First-principles data

Compound  Space group  System  Theory  Remark  Result
titanium mononitride (TiN)  Fm-3m, #225  (100) cleavage with Cu replacing Ti atoms at the fracture plane, areal density of Cu 2.79 per nm² (1 every 4 planar primitive cells), neutral cell, future cleavage plane between layers 2.12 Å apart with Ti and N outermost on each face, Cu sheet in the bulk before fracture  DFT-r2SCAN  -  partial charge on copper from Bader analysis 0.78 e; nearest Cu–N separation 2.167 Å; expansion perpendicular to the sheet 0.03 Å
reaction Ru(CH2CHCH2)2(cod)* → Ru(CH2CHCH2)(cod)* + CH2CHCH2* on Ru(0001) precovered with 1.9 CH2CHCH2 per nm²  -  1.59 nm² cell, cod: 1,5-cyclooctadiene  rev-vdW-DF2  this method missed its lab check on clean surfaces' barriers; the path may rise further; a lower path may have been missed; any barrier to entering the layer is left out; only an estimate, as no saddle converged  apparent activation energy relative to the gas-phase reactant -0.91 eV